- ordered Al₀.₂₅Ga₀.₇₅Sb (space group P4̄3m): PET-OMAD-S (machine-learned potential) shear modulus (Hill average) 27.01 GPa, Young's modulus (Hill average) 68.30 GPa, highest zone-centre vibration of the computed cell 308.8 cm⁻¹, energy of mixing from GaSb and AlSb in the F-43m structure 2.857 meV/atom, Poisson's ratio (Hill average) 0.265, Vickers hardness (empirical estimate) 4.078 GPa
- Ba3PbSe4 (space group Pm-3m): DFT-PBEsol shear modulus (Hill average) 22.31 GPa, Young's modulus (Hill average) 56.95 GPa, highest zone-centre vibration of the computed cell 133.6 cm⁻¹, Poisson's ratio (Hill average) 0.276, longitudinal speed of sound in a polycrystal 3.532 km/s, transverse speed of sound in a polycrystal 1.964 km/s